Calculated properties

Within DFT-r2SCAN, a neutral missing tin atom (site 3 of 6) in Sn₃GeSi₂ in Cm (36-atom cell) is found to have a mean outward NN displacement Δr around the defect of -0.788 Å and a maximum host-atom displacement Δr_max of 2.720 Å.
Within DFT-PBEsol, Cu2Si in P-62m (remark: without LO-TO splitting) is found to have a maximum zone-center phonon frequency (no LO-TO splitting) of 337 cm⁻¹.
KScSe₂(112̄0) surface in R3̄m (3.9 Å film) was studied in HISS, where its calculated electronic band gap equals 3.7 eV.
Within v2-sregTM, YCoSb2 in P4/nmm is found to have a calculated electronic band gap of 0.0 eV.
Within DFT-PBEsol, substitutional tantalum on the mercury site in β-mercury sulfide in F4̄3m (1 in 16) (remark: doubtful: two programs disagree under PBEsol) is found to have a substitutional energy of 0.1 eV.
Within r2SCAN+SOC, the (110) surface of PtAg3Zn4 in P4/mmm (10.2 Å film) is found to have a WF of 4.6 eV.
ScRhPtIn in I4̄m2 was studied in DFT-PBEsol, where its atomic volume equals 16 Å^3/atom.
AlIn₂Ga₅As₇Sb in Pm was studied in MACE-MPA-0+D3(BJ) (machine-learned potential), where its longitudinal sound velocity vl (polycrystalline) equals 4.317 km s⁻¹, its vt (polycrystal) equals 2.231 km s⁻¹ and its Debye temperature from elastic wave velocities equals 254.6 K.